Calculated properties

Compound & Space group & Case & Functional & Remark & Formation enthalpy [eV] \\
\hline
GeSi2C2Sn & P3m1 & neutral Ge vacancy, 24-atom cell, from the pure elements & LAK & doubtful: it includes the strain energy of another functional's geometry & 0.2 \\
Pb2SnS2Te & P3m1 & S_{i}^{0} defect, relative to the pure elements, supercell of 24 atoms & GGA-PBE & - & 1.4 \\
Mg2GeO4 & Imma & V_{O}^{0} defect (site 4 of 4), relative to the pure elements, supercell of 28 atoms & GGA-PBE & - & 4.0 \\
W2S2SeTe & P3m1 & V_{Te}^{0} defect, relative to the pure elements, supercell of 24 atoms & rev-vdW-DF2 & - & 1.6 \\
GeSi5N8 & Pm & V_{N}^{0} defect (site 6 of 8), relative to the pure elements, supercell of 28 atoms & SevenNet-0 (machine-learned potential) & - & 5.5 \\
Ga4SbAs3 & P-43m & As_{Sb}^{0} defect, relative to the pure elements, supercell of 32 atoms & MACE-MPA-0 (machine-learned potential) & - & -0.5 \\
NaSbO2 & C2/c & neutral Na vacancy, 32-atom cell, from the pure elements & MACE-MPA-0 (machine-learned potential) & - & 2.0 \\
Ba3Au2 & R-3 & C_{i}^{0} defect, 30-atom supercell, Ba-rich conditions & GGA-PBE & doubtful: it includes the strain energy of another functional's geometry & 1.4 \\
GaAl2As2P & P3m1 & neutral As-on-Al antisite (next to 3 As and 1 P), 24-atom cell, from the pure elements & GGA-PBEsol & - & 2.3 \\
anti-NiAs-type NbN & - & H_{i}^{0} defect, 36-atom supercell, N-rich conditions & PET-OMAD-S (machine-learned potential) & - & 1.0 \\
VSeS & P-6m2 & neutral Se vacancy (site 2 of 2), 36-atom cell, from the pure elements & r2SCAN+rVV10 & doubtful: it includes the strain energy of another functional's geometry & 1.6 \\
GaAl5P6 & C222 & neutral P vacancy (next to 3 Al and 1 Ga), 24-atom cell, from the pure elements & PW91 & doubtful: it includes the strain energy of another functional's geometry & 3.9 \\
B5NP4 & Cm & V_{P}^{0} defect (site 1 of 4), relative to the pure elements, supercell of 30 atoms & GGA-PBEsol & - & 4.5 \\
TaNb3N4 & Cm & V_{Nb}^{0} defect (site 2 of 3), relative to the pure elements, supercell of 24 atoms & PET-MAD-S 1.6 (machine-learned potential) & - & 2.6 \\
CoNiSi2 & P21 & neutral Ni-on-Co antisite, 32-atom cell, from the pure elements & PET-OMat-S (machine-learned potential) & - & 0.5 \\
BaO2 & Pnma & V_{O}^{0} defect (site 1 of 2), 24-atom supercell, O-rich conditions & r2SCAN+rVV10 & - & 0.8 \\
Si9Ge3N16 & P1 & V_{N}^{0} defect (site 7 of 16), relative to the pure elements, supercell of 28 atoms & revTPSS & doubtful: it includes the strain energy of another functional's geometry & 4.2 \\
W2SeTe3 & P3m1 & V_{Te}^{0} defect (site 3 of 3), relative to the pure elements, supercell of 24 atoms & PET-OMat-S (machine-learned potential) & doubtful: it includes the strain energy of another functional's geometry & 2.3 \\
Li2Fe2PAs & P4mm & V_{As}^{0} defect, relative to the pure elements, supercell of 24 atoms & GGA-PBEsol & doubtful & 3.3 \\
Pd2Pt2GeSi3 & Pm & V_{Pt}^{0} defect (next to 2 Ge, 4 Pd and 4 Si), relative to the pure elements, supercell of 32 atoms & GGA-PBE & - & 2.1 \\
Pb2SSe & R-3m & neutral S interstitial, 28-atom cell, from the pure elements & optB86b-vdW & doubtful: it includes the strain energy of another functional's geometry & 1.5 \\
Ru4GeSi3 & R3 & V_{Ru}^{0} defect (next to 2 Ge, 6 Ru and 5 Si), relative to the pure elements, supercell of 32 atoms & revTPSS & doubtful: it includes the strain energy of another functional's geometry & 1.8 \\
AlBNP & P3m1 & V_{B}^{0} defect, relative to the pure elements, supercell of 36 atoms & PBE+D3(BJ) & - & 3.4 \\
AlGaO3 & R3c & Ga_{Al}^{0} defect, relative to the pure elements, supercell of 40 atoms & r2SCAN+D4 & - & 3.2 \\
ZrWSi & P31m & Zr_{W}^{0} defect, relative to the pure elements, supercell of 27 atoms & r²SCAN & - & -0.3 \\
Mo2S2SeTe & P3m1 & V_{Se}^{0} defect (site 2 of 2), relative to the pure elements, supercell of 36 atoms & r2SCAN+rVV10 & - & 3.1 \\
ZrSnSe4 & C2/m & Sn_{Zr}^{0} defect, relative to the pure elements, supercell of 36 atoms & PET-MAD-S 1.6 (machine-learned potential) & doubtful: it includes the strain energy of another functional's geometry & 3.5 \\
GaP & C2/m & neutral P vacancy, under -1% of biaxial strain in the (11-20) plane, 36-atom cell, Ga-rich & DFT-LDA & doubtful: it includes the strain energy of another functional's geometry & 2.0 \\
Ga4TeSeS2 & - & Ga_{Te}^{0} defect in a sheet, relative to the pure elements, supercell of 32 atoms & GGA-PBEsol & doubtful & 2.1 \\
InGaAsSb & P3m1 & V_{Ga}^{0} defect (next to 4 As), relative to the pure elements, supercell of 32 atoms & PBE+D3(BJ) & doubtful: it includes the strain energy of another functional's geometry & 2.8 \\
C1b NiMnSb & - & V_{Sb}^{0} defect, relative to the pure elements, supercell of 24 atoms & GGA-PBEsol & - & 4.2 \\
TaNbSSe3 & P3m1 & neutral Se vacancy (site 1 of 6), 36-atom cell, from the pure elements & GGA-PBE & doubtful: it includes the strain energy of another functional's geometry & 2.0 \\